{"formula": "Ta₂RuPdSn₂", "sg": "I-42d", "case": "99Ru Mössbauer spectrum", "xc": "r2SCAN", "ruthenium isomer shift referenced to metallic ruthenium [mm/s]": -0.02, "ruthenium nuclear quadrupole coupling e²Qq [mm/s]": 0.09, "Vzz at the Ru nucleus [×10²¹ V/m²]": 1.15, "Ru quadrupolar asymmetry parameter ηQ": 0.00}
{"formula": "Rb₂H₂Te", "sg": "C2/c", "xc": "r2SCAN+rVV10", "mh* (2° from a) [m0]": 5.4, "effective hole mass parallel to b [m0]": 6.2, "hole eff. mass (2° from ab-plane normal) [m0]": 8.4}
{"formula": "SrCa₅Se₆", "sg": "C2/m", "xc": "r2SCAN+rVV10", "K/G": 1.47, "longitudinal speed of sound [km/s]": 5.02, "speed of sound (transverse waves) [km/s]": 3.00, "average acoustic velocity [km/s]": 3.32, "ΘD [K]": 332, "minimum lattice thermal conductivity [W/mK]": 0.69}
{"formula": "CaTiSb₃", "sg": "Pbcm", "xc": "r2SCAN+rVV10", "Ti spin moment magnitude (with SOC) [μ_B]": 0.15, "spin contribution to the total magnetic moment with SOC [μB per formula unit]": 0.22}